Calculated properties

* WRuIrCo (Pmmm, orthorhombic), -1.5% uniaxial strain parallel to [100]: revPBE calculated E_gap 0.00 eV
* B1 MgO, +3% (001) biaxial strain: r2SCAN meta-GGA hole effective mass (harmonic mean over directions) 0.873 mₑ, strain energy Es 15.94 meV/atom, average of the two in-plane principal stresses (tension taken as positive) 8.881 GPa
* cuprite-type Ag2O: revPBE C11 72.73 GPa, C12 67.01 GPa, C44 -1.30 GPa
* SrCaRu2O6 (I-42m): LAK magnetic moment 0.40 Bohr magnetons per atom
* Cd5Pb3Te8 (Cm), on the lattice of Cd5Hg3Te8: DFT (PBE) mean nearest-neighbour (NN) spacing 2.876 angstrom, Pb-site bond length averaged over the 4 nearest neighbours 3.155 angstrom
* ordered Ga0.5Al0.5P (P3m1, trigonal), under 0.5 GPa: DFT (PBE) a-axis length 3.876 angstrom, cell parameter along the c axis 6.377 angstrom, density 3.176 g/cm^3, mean nearest-neighbour (NN) spacing 2.376 angstrom, shortest Al–neighbor distance in the first coordination shell 2.373 angstrom, maximum distance from Al to its first-shell neighbors 2.387 angstrom
* In3Ga (Cmmm), at 3 GPa: DFT (PBEsol) (remark: without LO-TO splitting) highest phonon wavenumber at q = 0 (without LO–TO splitting) 142 cm⁻¹
* SiO2 (Pna21), +3.6% uniaxial strain along [010], other dimensions held: Vashishta (force field) strain energy Es 2.206 meV/atom, uniaxial stress σ (positive in tension) 1.360 GPa
* MgGeO3 (Cm, monoclinic), +1% uniaxial deformation along [100], cell otherwise fixed: r2SCAN meta-GGA effective mass of electrons 0.30 mₑ
* ordered Hf0.75Zr0.25O2 (P1, triclinic): GW (G0W0@PBE) calculated smallest direct gap 5.997 eV
* NiTiO3 (R3c), -1% biaxial strain in the (0001) plane: PET-OMat-S (machine-learned potential) strain energy Es 2.099 meV/atom, average of the two in-plane principal stresses (tension taken as positive) -3.321 GPa
* TiAl2N3 (Pmmn, orthorhombic): DFT (PBEsol) V/N 8.7 Å3/atom